Calculated properties

crystal  space group  functional  remark  result
BiSb5Te9  P3m1  BEEF-vdW  without LO-TO splitting  highest zone-center phonon 160 cm⁻¹
Ga5AlCu2La2  Amm2  PBEsol  -  lattice constant a 6.029 Å; lattice constant b 6.023 Å; lattice constant c 10.29 Å; density 6.938 g/cm³; mean distance to the nearest neighbour 2.561 Å
InGeP  P3m1  B1WC  -  theoretical band gap 0.79 eV
Pd2LaCaSi4  Amm2  r2SCAN  -  density 5.452 g/cm³; mean distance to the nearest neighbour 2.621 Å; lattice constant a 4.127 Å; lattice constant b 4.295 Å; lattice constant c 17.33 Å; mean distance from the Pd site to its 5 nearest neighbours 2.450 Å